Simulation summary

We ran HSE06 on PtCo₃ (1 0 0) (No. 139) (9.0 Å thick layer) (remark: doubtful: the cells may be in different spin or electronic states, so their differences needn't come from the stated change) and found that its net magnetization is 1.64 Bohr magnetons per atom.

When Bi replacing Sb (Bi(Sb)) in PdHfSb (No. 62) (1 in every 8 substituted) is calculated with MACE-MPA-0 (machine-learned potential), the energy of substitution is 1.08 eV.

We ran r2SCAN+D3(BJ)-ATM on magnesium orthogermanate (Mg₂GeO₄) (No. 148) (remark: doubtful: it includes the strain energy of another functional's geometry) and found that its ΔHf is -2.53 eV per atom.

When FeZrSb (No. 186) is calculated with HSE06, the net magnetization is 0.63 Bohr magnetons per atom.